DFT results

Task: estimate the r2SCAN meta-GGA result for SiC in Cm, No. 8.
Answer: calculated bandgap energy 2.4 eV
Experiment gives SiC (6H, P63mc) a band gap of 3.05 eV (298 K).

Task: estimate the optB86b-vdW result for TiHfPb₂O₆ in P4/mmm, No. 123 (at 9 gigapascals).
Answer: calculated bandgap energy 1.6 eV

Task: estimate the HSE06@PBE result for MgHg3Sn2Se8 in C2.
Answer: calculated bandgap energy 1.1 eV

Q: What does DFT-LDA give for PbCsI₂Br in P4/mmm, No. 123 (at 4 gigapascals)?
A: The calculated bandgap energy is 0.4 eV.